First-principles data

[optB86b-vdW] W4SeTe7 in Pm, sheet, 1 layer: density of electronic states g(E) within roughly 0.2 eV on either side of the Fermi level = 0.202 states/eV per atom
[PBE] Ag (111), 18.7 Å film: density of electronic states g(E) within roughly 0.2 eV on either side of the Fermi level = 0.276 states/eV per atom
[PBE] half-Heusler NiMnSb (110), 8.4 Å film: density of electronic states g(E) within roughly 0.2 eV on either side of the Fermi level = 0.335 states/eV per atom, degree of spin polarisation around EF = 62.72 %, largest local magnetic moment (spin contribution) = 3.843 μ_B
[PBE+SOC] WZrSi2, (010) film, about 10 Å thick (on the ordered crystal's own axes): density of electronic states g(E) within roughly 0.2 eV on either side of the Fermi level = 0.711 states/eV per atom
[LDA] InBi, (100)-cut slab, about 10 Å thick: density of electronic states g(E) within roughly 0.2 eV on either side of the Fermi level = 0.404 states/eV per atom
[PBEsol] ScSn3 in P63/mmc: density of electronic states g(E) within roughly 0.2 eV on either side of the Fermi level = 0.604 states/eV per atom
[optB88-vdW] Mn2Fe3 in No. 69: density of electronic states g(E) within roughly 0.2 eV on either side of the Fermi level = 1.268 states/eV per atom, degree of spin polarisation around EF = 49.02 %, largest local magnetic moment (spin contribution) = 2.074 μ_B
[PBE] AuBi2 (111) in No. 225, 4.1 Å film: density of electronic states g(E) within roughly 0.2 eV on either side of the Fermi level = 0.624 states/eV per atom
[LDA] ordered Hf0.5Ti0.5N in No. 123: density of electronic states g(E) within roughly 0.2 eV on either side of the Fermi level = 0.410 states/eV per atom, avg. Fermi velocity vF = 7.407 10⁵ m/s
[PBEsol] CrB in Cmcm, (001) surface, 15.9 Å film: density of electronic states g(E) within roughly 0.2 eV on either side of the Fermi level = 0.711 states/eV per atom, degree of spin polarisation around EF = 5.03 %
[PBE] L12 Pd3Fe (111) in No. 221, 6.7 Å film: density of electronic states g(E) within roughly 0.2 eV on either side of the Fermi level = 0.974 states/eV per atom, degree of spin polarisation around EF = -51.54 %, largest local magnetic moment (spin contribution) = 3.325 μ_B
[vdW-DF] Co2Pd in Immm, (100) surface, 3.9 Å film: density of electronic states g(E) within roughly 0.2 eV on either side of the Fermi level = 1.200 states/eV per atom, degree of spin polarisation around EF = -72.57 %, largest local magnetic moment (spin contribution) = 1.976 μ_B
[LDA] ordered Zr0.5Ti0.5Te2 in No. 10, nanosheet, 2 layers (remark: doubtful: the k-mesh, or the interpolation on it, may be too coarse): density of electronic states g(E) within roughly 0.2 eV on either side of the Fermi level = 0.349 states/eV per atom
[r2SCAN+D3(BJ)] HfTaNbC3 (010) in No. 44, 9.0 Å film: density of electronic states g(E) within roughly 0.2 eV on either side of the Fermi level = 0.216 states/eV per atom
[rev-vdW-DF2] MoReS3Se in No. 6, nanosheet, 3 layers: density of electronic states g(E) within roughly 0.2 eV on either side of the Fermi level = 0.531 states/eV per atom
[PBEsol] PtFe (10-10) in No. 166, 6.3 Å film: density of electronic states g(E) within roughly 0.2 eV on either side of the Fermi level = 1.001 states/eV per atom, degree of spin polarisation around EF = -60.15 %, largest local magnetic moment (spin contribution) = 3.058 μ_B
[WC] C16 Al2Cu (101), 5.6 Å film: density of electronic states g(E) within roughly 0.2 eV on either side of the Fermi level = 0.318 states/eV per atom
[r2SCAN+rVV10] NbWMo2 (010) in No. 35, 9.1 Å film: density of electronic states g(E) within roughly 0.2 eV on either side of the Fermi level = 0.741 states/eV per atom
[PBE] InPb in No. 166: density of electronic states g(E) within roughly 0.2 eV on either side of the Fermi level = 0.469 states/eV per atom, avg. Fermi velocity vF = 11.48 10⁵ m/s
[r2SCAN+D3(BJ)+SOC] rock-salt LuS in Fm-3m, (001) surface, 8.0 Å film: density of electronic states g(E) within roughly 0.2 eV on either side of the Fermi level = 0.293 states/eV per atom
[LDA] Ni2TlS2, (101) film, about 7 Å thick: density of electronic states g(E) within roughly 0.2 eV on either side of the Fermi level = 0.958 states/eV per atom
[optB88-vdW] umangite (Cu3Se2), (100) surface, 9.6 Å film: density of electronic states g(E) within roughly 0.2 eV on either side of the Fermi level = 0.710 states/eV per atom
[PBEsol] L12 Fe3Ni in No. 221: density of electronic states g(E) within roughly 0.2 eV on either side of the Fermi level = 1.416 states/eV per atom, avg. Fermi velocity vF = 2.594 10⁵ m/s, degree of spin polarisation around EF = 16.14 %, largest local magnetic moment (spin contribution) = 1.814 μ_B
[PBE] Zr3WRu2Si3 in Amm2: density of electronic states g(E) within roughly 0.2 eV on either side of the Fermi level = 0.383 states/eV per atom